Simulation summary

When the (010) surface of PbSnSSe [Cm] (6.3 Å film) is calculated with HISS, the electron affinity (EA) is 4.07 eV. We ran rev-vdW-DF2 on the (110) surface of BaCa3Se4 [P4/mmm] (9.2 Å film) and found that its electron affinity (EA) is 2.44 eV. We ran GGA-PBEsol on a (100)-oriented surface of BaNa2SiSe4 [I-42m, #121] (film thickness 7.4 Å) and found that its electron affinity (EA) is 3.52 eV. We ran TASK on a slab cut parallel to the (100) plane of Ba2OHI (thickness ≈ 12 Å, indices referred to the ordered cell, Pb substituted for the outermost Ba) and found that its electron affinity (EA) is 0.80 eV. We ran GGA-PBEsol on the (100) surface of AgZnPO4 [I-4] (10.2 Å film) and found that its electron affinity (EA) is 4.93 eV. When a (100)-oriented surface of ThNCl [P4/nmm, #129] (film thickness 12.1 Å) is calculated with HSE12+SOC, the electron affinity (EA) is 1.38 eV. When a nanosheet of AlInS2Se [Cmc21, #36] (1 monolayer) is calculated with HSE06+D3, the electron affinity (EA) is 4.25 eV. We ran WC on a (001)-oriented surface of CdAs2 [P41212, #92] (film thickness 20.6 Å) and found that its electron affinity (EA) is 3.58 eV.